Simulation summary

## Ti2CaSrO6 in P4/mmm, at the lattice parameters of SrCaZr2O6
LDA+U results
theoretical band-gap energy: 1.79 eV

## vanadium nitride (VN) in P63mc
revPBE results
remark: doubtful
electronic density of states near the Fermi level (within about 0.2 eV): 0.526 states/eV per atom
⟨vF⟩: 2.235 10⁵ m/s

## MoW in R3, -3.6% biaxial strain parallel to (10-10)
EAM (force field) results
energy relative to the unstrained structure: 60.46 meV per atom
mean in-plane stress σ∥ (positive = tensile): -16.36 GPa

## Ni6FeMn in P4/mmm, +1% biaxial strain parallel to (100)
PBE results
average volume per atom: 11.4 Å³/atom

## HfTiSi4 in F222
PET-OMat-S (machine-learned potential) results
remark: without LO-TO splitting
ω_max(Γ): 384 cm^-1

## AgNaSe in P4/nmm
PET-MAD-S 1.6+D3(BJ) (machine-learned potential) results
ΔEf: -0.67 eV/atom

## Au5Sn in R32, -3% uniaxial strain along [1-100]
PBE results
electronic density of states near the Fermi level (within about 0.2 eV): 0.276 states/eV per atom
energy relative to the unstrained structure: 3.324 meV per atom
uniaxial tensile stress (negative in compression): -2.247 GPa

## PdNiLi4As4 in C2/m, +1% biaxial strain parallel to (001)
PBE results
theoretical band-gap energy: 0.00 eV